| Formula | Symmetry | System | Method | Remark | Maximum zone-center phonon frequency (no LO-TO splitting) [cm-1] |
|---|---|---|---|---|---|
| TaIrSi | F-43m | -2.25% biaxial strain in the (001) plane | GGA-PBEsol | without LO-TO splitting | 310 |